First-principles data

## Al3AsIn4N6 in R3m, No. 160
DFT-HSE06 results
theoretical band gap Eg: 0.0 eV

## As3Ga5In2Sb4 in Cm, No. 8
DFT-HSE06 results
theoretical band gap Eg: 0.4 eV

## SrO2 (strontium peroxide) in Immm, No. 71
DFT-HSE06 results
theoretical band gap Eg: 4.2 eV

## SnZn3SSe3 in Pmm2
DFT-HSE06 results
theoretical band gap Eg: 1.0 eV

## SrMn2Bi2 in P-3m1
SCAN results
remark: not the ground state
theoretical band gap Eg: 0.0 eV

## AlB2 (aluminum diboride) in P6/mmm, No. 191
rSCAN results
theoretical band gap Eg: 0.0 eV

## Cs3FO4S in P-43m, No. 215
DFT-HSE06 results
theoretical band gap Eg: 6.1 eV

## Al2AsP in Pmc21, No. 26, +1.5% uniaxial strain parallel to [100]
DFT-PBEsol results
theoretical band gap Eg: 1.5 eV